Formula & Space group & System & Functional & Remark & ⁶⁷Zn Fermi contact parameter a [MHz] & ⁶⁷Zn anisotropic hyperfine constant b (A∥ = a + 2b) [MHz] \\
\hline
InGaZnO4 & P2/m, monoclinic & substitutional Ag impurity at the Ga site (AgGa), Ga and Zn ordered in rows, charge +1, spin 1/2, about Cs symmetry, nucleus: Zn with 4 O at 1.95 to 1.99 Å, 1.99 Å from the atom with the most spin, mean of 2 alike & r2SCAN on HSE06 geometries & the isotropic part lacks core polarization & -14.8 & 3.05 \\
ZnO & - & substitutional As impurity at the O site (AsO), charge +1, spin 1, about C1 symmetry, nucleus: Zn with 3 O at 1.92 Å and 1 As at 2.47 Å, 2.47 Å from the atom with the most spin & hybrid DFT (HSE06) & the isotropic part lacks core polarization & -4.79 & 5.40 \\
diamond cubic Si & Fd-3m & Zn on Si's site next to interstitial Cu, charge 0, spin 1/2, about Cs symmetry, nucleus: Zn with 4 Si at 2.27 to 2.55 Å and 1 Cu at 2.32 Å, part of the defect, 2.55 Å from the atom with the most spin & DD-PBE0 on HSE06 geometries & the isotropic part lacks core polarization & -4.25 & 6.31 \\